rev-vdW-DF2 predicts that the reaction RuO(cymene)* → Ru(cymene)* + O* on Ru(0001) (cymene: p-cymene) has a Ru–O distance in the transition state, breaking bond of 2.50 Å, a ν_imag of the transition state (magnitude, slab frozen) of 91 1/cm, a Bader charge on the adsorbate in the transition state (net) of -0.45 e and an E_ZPE(TS) − E_ZPE(IS) of -0.03 eV.
rev-vdW-DF2 gives the reaction Ru(acac)2* → Ru(acac)* + acac* on Ru/Si-terminated CsCl-type RuSi(110) (acac: acetylacetonate) (remark: the surface itself rearranges; DFT didn't follow the whole path) a Ru–O distance in the transition state, breaking bond of 2.55 Å, a ν_imag of the transition state (magnitude, slab frozen) of 99 1/cm, a Bader charge on the adsorbate in the transition state (net) of -1.52 e and an E_ZPE(TS) − E_ZPE(IS) of -0.05 eV.